Computed values

compound; symmetry; case; theory; remark; result
tetragonal AgCsF₄; P4/mmm; -; SevenNet-0 (machine-learned potential); -; "Voigt–Reuss–Hill shear modulus 12.39 GPa; polycrystalline Young's modulus (Hill) 33.57 GPa; stiffness matrix element C11 88.69 GPa; stiffness matrix element C12 15.84 GPa; stiffness matrix element C13 18.82 GPa; stiffness matrix element C33 63.94 GPa"
orthorhombic YLa₃Zn₂O₈; Amm2; -; GGA-PBEsol; -; ΔHf -2.83 eV/atom
orthorhombic SnGe₃Se₃Te; Amm2; +1% (100) biaxial strain; mBJ; -; "strong optical absorption onset E_onset at 10 μm⁻¹ 1.050 eV; optical reflectivity at a wavelength of 589 nm 63.85 %; 589 nm refractive index 5.086; k at 589 nm 4.387; 193 nm refractive index 1.194; k at 193 nm 1.971"
tetragonal Al₃Ru₄Ta; P4/mmm; -; OFR2; -; ΔHf -0.70 eV/atom
Hf4AlC2Se; P-6m2; +0.75% biaxial strain in the (0001) plane; GGA-PBEsol; -; volume per atom 16.1 Å3/atom
hexagonal MoWTa₂Se₈; P6̄m2; -; vdW-DF3-opt1; doubtful: it includes the strain energy of another functional's geometry; ΔHf -0.72 eV/atom
cubic GeF₄; I4̄3m; under 1 GPa; DD-r²SCANH; -; "theoretical direct gap Eg,dir 12.61 eV; median optical transition energy E_med 21.24 eV"
rhombohedral Ga₃La₄; R3̄; -; GGA-PBEsol; -; ΔHf -0.47 eV/atom
MgZnBi4Se8; R3m; on the lattice of MgZnIn4Se8; HSE; -; theoretical direct gap Eg,dir 0.827 eV
monoclinic C₃H₉ClSi; P2₁/m; under 4 GPa; HLE17; -; theoretical direct gap Eg,dir 7.397 eV
CsHgSbCl6; P312; -; PET-OMat-S (machine-learned potential); -; softest optical mode frequency at q = 0 (negative if unstable) -29.51 1/cm
cubic PbTm₃B; Pm3̄m; -; MVS; -; theoretical band gap Eg 0.00 eV